Simulation summary

Task: estimate the DFT-LDA result for layered hexagonal GaN alloyed with Sr and Ge (16.7% and 16.7% of the cation sublattice, respectively), flat layers imposed (cell and ions relaxed to zero stress, single Ga32Sr8Ge8N48 SQS cell) (remark: not checked against measurements).
Answer: energy relative to the wurtzite phase 420.3 meV per formula unit

Q: What does GGA-PBEsol give for zinc blende GaN with Zn on 37.5% of the cation sites and Mo on 12.5% of the cation sites (stress-free, one quasi-random Ga24Zn18Mo6N48 cell) (remark: not checked against measurements; a structure wasn't relaxed in its final electronic state; a structure has almost no gap, so the k-mesh may be too coarse; sensitive to the k-mesh or electronic state)?
A: The energy relative to the wurtzite phase is -42.0 meV per formula unit.

Task: estimate the GGA-PBEsol result for layered hexagonal AlN alloyed with In and Gd (16.7% and 16.7% of the cation sublattice, respectively), flat layers imposed (cell and ions relaxed to zero stress, single Al32In8Gd8N48 SQS cell) (remark: not checked against measurements).
Answer: energy relative to the wurtzite phase 243.4 meV per formula unit

Q: What does r²SCAN+rVV10 give for rocksalt-structured AlN with 8.33% of its cation sites taken by Be and 8.33% by Zr (cell and ions relaxed to zero stress, single Al40Be4Zr4N48 SQS cell) (remark: this method missed its lab check)?
A: The energy relative to the wurtzite phase is 274.6 meV per formula unit.

Q: What does r²SCAN give for NaCl-type GaN with Cr substituting 25% of the cations (cell and ions relaxed to zero stress, single Ga36Cr12N48 SQS cell) (remark: the same calculation in r2SCAN+rVV10 missed its lab check; a structure has almost no gap, so the k-mesh may be too coarse; an electronic state is unsure)?
A: The energy relative to the wurtzite phase is 409.7 meV per formula unit.

Task: estimate the r²SCAN+rVV10 result for rocksalt-structured GaN with 25% of its cation sites taken by Mg and 25% by Sn (cell and ions relaxed to zero stress, single Ga24Mg12Sn12N48 SQS cell) (remark: this method missed its lab check).
Answer: energy relative to the wurtzite phase 392.3 meV per formula unit

Q: What does r²SCAN give for zinc blende AlN with B on 8.33% of the cation sites and La on 8.33% of the cation sites (stress-free, one quasi-random Al40B4La4N48 cell) (remark: not checked against measurements)?
A: The energy relative to the wurtzite phase is 53.0 meV per formula unit.

Q: What does r²SCAN give for layered hexagonal Al0.67Sc0.33N (flatness imposed) with an As content of 4.17% on the anion sublattice (cell and ions relaxed to zero stress, single Al32Sc16N46As2 SQS cell) (remark: not checked against measurements)?
A: The energy relative to the wurtzite phase is 159.2 meV per formula unit.

Q: What does DFT-LDA give for rock salt Al0.75Sc0.25N with As on 4.17% of the anion sites (cell and ions relaxed to zero stress, single Al36Sc12N46As2 SQS cell) (remark: the same calculation in r2SCAN+rVV10 missed its lab check)?
A: The energy relative to the wurtzite phase is 163.1 meV per formula unit.

Q: What does DFT-LDA give for rock salt AlN with Ga on 12.5% of the cation sites and Gd on 12.5% of the cation sites (stress-free, one quasi-random Al36Ga6Gd6N48 cell) (remark: the same calculation in r2SCAN+rVV10 missed its lab check)?
A: The energy relative to the wurtzite phase is 343.5 meV per formula unit.

Task: estimate the HSE06 on r²SCAN+rVV10 geometries result for layered hexagonal GaN alloyed with Ca and Nb (8.33% and 4.17% of the cation sublattice, respectively), flat layers imposed (cell and ions relaxed to zero stress, single Ga42Ca4Nb2N48 SQS cell) (remark: not checked against measurements).
Answer: energy relative to the wurtzite phase 378.5 meV per formula unit